Computed values

rev-vdW-DF2 predicts that the bond scission step CoCl$_2$* → CoCl* + Cl* on the Al/Co-terminated (110) facet of CoAl at an initial coverage of 6.6 H* per nm² (0.91 nm² surface supercell) (remark: the saddle is mainly another motion than the bond's breaking) has a d(Co–Cl) at the transition state for the bond being cleaved of 2.31 Å, a ν$_{imag}$ of the transition state (magnitude, slab frozen) of 24 cm^-1, a net Bader charge of the adsorbate at the transition state of -0.79 e and a ΔE$_{ZPE}$‡ for the forward reaction of 0.00 eV.